Computed values

With r2SCAN, we obtain for Pd migration by the interstitial mechanism in 3C-SiC [F-43m] (path: the lowest for long-range travel, charge +1) (remark: not checked against measurements) a diffusion barrier of 1.50 eV, a migration volume (positive if pressure raises the barrier) of 0.5 Å³, a strain derivative of the migration barrier for biaxial strain in the (001) plane (tensile positive), minimum over orientations of -57 meV/%, a rate of change of the diffusion barrier with equibiaxial tensile strain in the (001) plane, highest value over orientations of 71 meV/%, a min. dE_m/dε over orientations (uniaxial stress ∥ [110], tensile ε > 0) of -118 meV/% and a maximum strain derivative of the migration barrier over orientations, uniaxial stress along [110] (tensile strain positive) of 84 meV/%.
With DD-PBE0, we obtain for interstitial O in non-crystalline In-Ga oxide of metal ratio In:Ga = 1:5 (site where the 0 charge state forms a peroxide anion, each O coordinated to two Ga, at 1.97 and 2.01 Å for one O and 1.92 and 2.02 Å for the other) (remark: a learned potential made the glass; not checked against measurements, and a related check on crystals missed; a single hole may be bound too weakly; one site in one model; includes a lasting rearrangement of the glass; a lower form of another sort isn't counted) a (-1/-2) level's depth below the conduction band minimum of 2.95 eV and a (-1/-2) level relative to the valence band maximum of 1.27 eV.
Calculations on the mean spectrum of 8 random O atoms in Ga-Zn-O in the amorphous phase (Ga:Zn at. ratio 5:1) (quenched sample no. 3, free of defects, convolved with a 1 eV broadening function, energies calibrated on the observed peak of ZnO) with LAK with a full core hole on r2SCAN geometries (remark: such values missed their lab check; a learned potential made the glass) yield an O K-edge XANES onset energy at σ = 0.25 Mb of 532.45 eV, an O K-edge XAS intensity-weighted average energy (IWAE, 528–548 eV) of 538.72 eV and an O K-edge NEXAFS peak energy (sole peak) of 534.9 eV.
Calculations on N2H4* → 2 NH2* over iridium(211) bearing 1.6 (EtCp) per nm² (cell cross-section 1.82 nm^2) with r2SCAN+rVV10//rev-vdW-DF2 (remark: the same calculation in rev-vdW-DF2 missed its lab check on clean surfaces' barriers; the clean surface's cell may differ in width) yield a transition-state destabilization relative to the clean surface, both energies referenced to the gas (positive = less stable) of 0.44 eV.
Calculations on the reaction SiF3(SiH3) + NH2OH → SiF3(ONH2) + SiH4 in aqueous solution (in pure water, 1 M undissociated molecules, continuum solvation only) with r2SCAN-D4/SMD//B3LYP-D4 (remark: checked against only a few measurements) yield a reaction Gibbs energy Δ_rG at 25 °C of -100.8 kJ/mol.
Calculations on gaseous TeCl(NiPr2) (name: chloro(diisopropylamido)tellurium) with ωB97X-D3(BJ) yield a ZPE of 5.382 eV.
With r2SCAN, we obtain for an extra Rh atom in amorphous HfAl2O5 (charge 0, mean over cells' lowest sites) (remark: this method missed its lab check; a learned potential made the glass) a distance from Rh to its nearest neighbor of 2.12 Å.
Calculations on OH on Se's site in free-standing monolayer WSe2 (2H) under 2% biaxial compression with HSE06 (remark: such sites, shapes and spins missed their lab check) yield a total spin magnetization for charge state +1 of 0.0 μ_B, a total spin magnetization for charge state 0 of 1 μ_B and a total spin magnetization for charge state -1 of 0.0 μ_B.
Calculations on vacancy-compensated Ba-doped Pca2₁ HfO2, Ba on 6.25% of cation sites and vacancies on 3.12% of O sites ((001) growth plane, -2% biaxial strain, disorder represented by a single quasi-random Hf30Ba2O62 supercell) with PBEsol (remark: not checked against measurements) yield a direction-averaged clamped-strain static permittivity of 21.4, a static dielectric constant perpendicular to the film plane at constant strain of 23.6, an average high-frequency dielectric constant ε_∞ of 5.12, a clamped static relative permittivity along a (long axis) of 19.3, a b-axis static k value at fixed strain of 21.2 and a κ along the polar axis c (static, fixed strain) of 23.6.
With HSE06-D3(BJ)//r2SCAN+rVV10, we obtain for the etch step (*Si)2(*SiH)Si(NH2) + HCl(g) → (*Si)2(*SiH)SiCl + NH3(g) (HCl replacing NH2) on NH2/H-terminated Si(100)-(2×1) (one of each per dimer, all NH2 on one side of the row) (supercell cross-section 1.18 nm²) (remark: r2SCAN+rVV10 missed its lab check on barriers; a higher saddle may lie on the way; the saddle covers only a later part of the step; the saddle covers only part of the step) an E(TS) − E(adsorbed products) of 0.49 eV.
Calculations on the band of the O-H stretch of OH bonded to Hf and Si (one mode per cell) at the reacting site after the step O-H* + HfCp(NMe2)3 → O-Hf(NMe2)3* + CpH on (101) surface of α-cristobalite SiO2 with 4.9 Q³ silanols/nm² (supercell cross-section 1.6 nm²) with r2SCAN+rVV10 (remark: the product may have lower forms) yield an average length of the bonds undergoing the stretching vibration of 0.968 Å and an axial component of the bond's Cartesian interatomic force constant of 47.1 eV/Å².
With B2GP-PLYP-D3(BJ)//ωB97X-D3(BJ), we obtain for the gas-phase dissociative ionization e⁻ + Co(CO)2(NO)(thf) → Co(CO)(NO)(thf) + CO⁺ + 2 e⁻ (thf: tetrahydrofuran) (remark: not checked against measurements) a 0 K thermochemical threshold energy of 15.71 eV.
Calculations on a substitutional Sc atom in cubic diamond (carbon) (total magnetic moment 0 μB for q = +1 and 1 μB for q = 0) with HISS (remark: the spin is unsure; may be a broken-symmetry spin state; from an extrapolated curve; such barriers missed their lab check, and real ones can be far lower) yield a classical hole capture barrier at charge 0 from the configuration coordinate diagram of 2.02 eV.
Calculations on a complex of a C-on-Al substitution and an O monovacancy in α-aluminum oxide (net magnetization 0 μB (q = +3), 1 μB (q = +2), metastable geometry for q = +3) with DD-r2SCAN (remark: one charge is never the lowest (negative U); the carrier changes its orbital on the way; such barriers missed their lab check, and real ones can be far lower) yield a Marcus electron-capture barrier, q = +3 of 1.09 eV, a classical hole capture barrier at charge +2 from the configuration coordinate diagram of 0.42 eV and a Marcus barrier height for hole trapping at the defect with charge +2 of 0.28 eV.
With r2SCAN with semicore states, we obtain for an O atom (bonded to 2 In and 1 Ga at 1.81 to 2.13 Å) in amorphous In-Ga-Zn oxide (In:Ga:Zn = 3:2:1) (defect-free, quenched sample 4) (remark: such values missed their lab check; a learned potential made the glass) a nuclear quadrupole coupling constant C_Q of ¹⁷O of 5.40 MHz.
Calculations on Li on Zr's site in monoclinic ZrO2 [P21/c] (charge -2, spin 1/2, about C1 symmetry, nucleus: Zr with 7 O at 2.03 to 2.25 Å, 2.17 Å from the atom with the most spin) with HSE06 (remark: this charge is never the stable one; the sign means little, as η is near 1) yield a C_Q(⁹¹Zr) of 12.9 MHz and an asymmetry parameter η of 0.91.
With r2SCAN, we obtain for an In atom (bonded to 5 O; 2.43 Å from the defect) at an O vacancy with one H 3.7 Å away (charge -1; as H on metal; the missing O was bonded to 3 In; the metals nearest to the vacant site are In at 1.9 Å, In at 2.0 Å, In at 2.4 Å, In at 2.7 Å and Zn at 4.0 Å) in In-Zn-O in the amorphous phase (In:Zn at. ratio 5:1) (remark: not checked against measurements; a learned potential made the glass; the structure isn't a minimum in HSE06; it may ionize in a larger cell; metals trap two of the electrons, and in HSE06 such forms are almost never as stable as charge +1; without the cell's charged background, about 0.2 eV higher per unit of positive charge; with the core hole its sign may differ) an initial-state chemical shift of the In 1s binding energy from its mean in the defect-free film of 0.35 eV and an In 1s BE shift (initial state only, same atom, defective minus pristine) of 0.08 eV.
With r2SCAN, we obtain for a Zn atom (bonded to 3 O and 1 H; to 4 O without the defect; 1.90 Å from the defect) at an O vacancy holding one H (charge +1; as H on metal; the missing O was bonded to 1 Ga and 3 Zn; nearest metals Zn at 1.7 Å, Zn at 2.1 Å, Zn at 2.2 Å, Ga at 3.0 Å and Zn at 3.4 Å) in Ga-Zn-O in the amorphous phase (Ga:Zn at. ratio 1:5) (remark: not checked against measurements; a learned potential made the glass; without the cell's charged background, about 0.2 eV higher per unit of positive charge; with the core hole its sign may differ) an initial-state chemical shift of the Zn 1s binding energy from its mean in the defect-free film of 0.46 eV and a Zn 1s BE shift (initial state only, same atom, defective minus pristine) of 0.69 eV.
Calculations on Zr on Hf's site next to interstitial O in monoclinic HfO2 [P21/c] (charge +1, spin 1/2, about C1 symmetry, nucleus: Zr with 8 O at 2.10 to 2.29 Å, part of the defect, 2.18 Å from the atom with the most spin) with HSE06 (remark: this charge is never the stable one; the sign means little, as η is near 1) yield a C_Q(⁹¹Zr) of 33.0 MHz and an asymmetry parameter η of 0.94.
With PBEsol, we obtain for Ag on Al's site in wurtzite AlN [P63mc] (charge +1, 3 unpaired electrons) (remark: from a small supercell, whose images affect the defect strongly) an Ag–N interatomic distance (3 closest N neighbours) of 2.10 Å, a stretching force constant between silver and each of its 3 nearest nitrogen atoms of 6.0 eV/Å², a distance between Ag and its 4th closest N neighbour of 2.12 Å and a spring constant along the line from silver to the 4th closest nitrogen atom of 5.3 eV/Å².
Calculations on a single Sn adatom at a close-packed step of Mo(110) with r2SCAN+rVV10 (remark: the slab's magnetism may be an artefact) yield an energy change on moving from the terrace to the foot of the step of -0.751 eV.
With DD-PBE0 on HSE06 geometries, we obtain for Mn on Ga's site next to Sc on Ga's site in wurtzite GaN [P63mc] (charge 0, spin 2, about Cs symmetry, nucleus: Ga with 4 N at 1.93 to 1.96 Å, 3.22 Å from the atom with the most spin, mean of 2 alike) an e²qQ/h for ⁶⁹Ga of -7.03 MHz and a site spin magnetisation (Voronoi-cell integration) of 0.012 electrons.
Calculations on a Zn atom (with a share of the trapped electrons; neighbours O at 2.05, 2.05 and 2.08 Å; nearest metal Ga at 2.59 Å; 1.52 Å from the defect) at an O vacancy with one H 2.4 Å away (charge -1; as H on metal; the missing O was bonded to 1 Ga and 2 Zn; the metals nearest to the vacant site are Zn at 1.5 Å, Ga at 1.6 Å, Zn at 1.6 Å, Zn at 3.5 Å and Ga at 3.6 Å) in reduced-density amorphous InGaZnO4 (ρ = 5.24 g cm⁻³) with LAK on r2SCAN geometries (remark: such values missed their lab check; a learned potential made the glass; metals trap two of the electrons, and in HSE06 such forms are almost never as stable as charge +1) yield a nuclear quadrupole coupling constant C_Q of ⁶⁷Zn of -18.1 MHz and an electric field gradient asymmetry parameter of 0.19.
Calculations on the gas-phase protolysis Pt(MeCp)(CH3)2I + HI → Pt(MeCp)(CH3)I2 + CH4 with transition-state theory with Eckart tunneling on PBE0-D3(BJ)//ωB97X-D3(BJ) (remark: the same calculation in ωB97M-V missed its lab check on rates) yield a log10 k_HPL at 100 °C (k in cm³/molecule/s) of -27.1, a log10 k_HPL at 200 °C (k in cm³/molecule/s) of -24.3, a log10 k_HPL at 300 °C (k in cm³/molecule/s) of -22.5 and a log10 k_HPL at 400 °C (k in cm³/molecule/s) of -21.2.
Calculations on an O atom (bonded to 1 In, 1 Ga and 2 Zn; 3.09 Å from the defect) at an O vacancy holding one H (charge +1; as H on metal; the missing O was bonded to 2 In and 2 Zn; nearest metals Zn at 1.7 Å, In at 2.2 Å, In at 2.5 Å, Zn at 2.7 Å and Ga at 3.2 Å) in amorphous indium gallium zinc oxide with an atomic ratio of In:Ga:Zn = 1:1:2 with r2SCAN (remark: not checked against measurements; a learned potential made the glass; without the cell's charged background, about 0.2 eV higher per unit of positive charge; with the core hole its sign may differ) yield an initial-state chemical shift of the O 1s binding energy from its mean in the defect-free film of 0.52 eV and an O 1s BE shift (initial state only, same atom, defective minus pristine) of 0.22 eV.
Calculations on a Ti-on-Mg substitution in ordered Mg0.25Zn0.75Se [P-43m, no. 215] (alloy with ordered site occupancies) with G0W0@r2SCAN + r2SCAN relaxation energies (remark: less sure for a partly filled d or f shell; the host's gap may be too narrow; not converged with the cell's size; not checked against measurements) yield a (+2/+1) level relative to the valence band maximum of 1.15 eV.
With r2SCAN, we obtain for H interstitial defect in the vicinity of the orthorhombic HfO2(100)/a-SiO2 interface (depth of 2.8 Å in amorphous SiO2 from interface 2, 1 O neighbor(s) in charge state +1, 1 Hf and 1 Si neighbor(s) in charge state -1) (remark: one site in one model; its depth differs with its charge; the same calculation in HSE06 missed its lab check) a thermodynamic transition level (+1/-1) with respect to the valence band maximum of orthorhombic HfO2 of 3.49 eV.
With r2SCAN+rVV10, we obtain for a bilayer of GaSe-type GaInTe2 (Te-Ga-In-Te from the bottom) with its upper layer shifted 5/6 of the cell's long diagonal from AbbA AccA stacking (sites lettered from the bottom, anions in capitals, AbbA BaaB is at 1/3) (remark: not checked against measurements) a ΔE relative to AbbA BaaB stacking of 57.84 meV per unit cell, an interlayer separation measured between the facing planes of atoms of 3.935 Å and a potential step ΔV (upper minus lower vacuum) of -219.5 mV.
With rev-vdW-DF2//r2SCAN+rVV10, we obtain for the reaction PH3(g) + Cl* → PH2* + HCl(g) (exchange with a surface group; the molecule's H atom bonds to the surface group's Cl atom, and the rest of the molecule stays on the surface) at a surface Ga atom on otherwise clean GaAs(001) with the c(4×4)α reconstruction (neighbouring As with an attached H, centre dimer of its block, surface cell of 1.28 nm²) (remark: not checked against measurements; includes a rearrangement after desorption) an energy required to desorb the gaseous product of -0.12 eV.
Calculations on an ordered monolayer of the phosphonic acid C6H7O3P (R-PO(OH)2 → RPO3H* + H*, R = phenyl, H* on a surface anion) on bare (100)-oriented MgO surface (4.55 molecules per square nanometre, with 2 in the computational cell) with BEEF-vdW on rev-vdW-DF2 geometries (remark: not checked against measurements; protons moved, so the layer isn't quite the equation's product; the molecules pull a cation off the surface, and may etch it) yield a ΔE_rxn per molecule (vs uncoated surface + gas, negative if favourable) of -2.37 eV.
Calculations on gaseous Zr(NH2)3(NMe2) (name: triamido(dimethylamido)zirconium) with binary-encounter-Bethe (BEB) theory on G0W0 levels//ωB97X-D3(BJ) (remark: not checked against measurements) yield a total electron-impact ionization cross section at 70 eV of 23.1 Å², a total electron-impact ionization cross section at 100 eV of 22.4 Å², a total electron-impact ionization cross section at 200 eV of 17.8 Å², a total electron-impact ionization cross section at 500 eV of 10.4 Å² and a total electron-impact ionization cross section at 1000 eV of 6.32 Å².
With TASK, we obtain for interstitial H near the interface of orthorhombic HfO2(100) on amorphous Al2O3 (3.6 Å into the amorphous Al2O3 from interface 1, bonded to 1 O at charge +1, bonded to 2 Al at charge -1) (remark: one site in one model; includes a wider rearrangement of the stack; the same calculation in HSE06 missed its lab check) a thermodynamic transition level (+1/-1) with respect to the valence band maximum of orthorhombic HfO2 of 3.35 eV.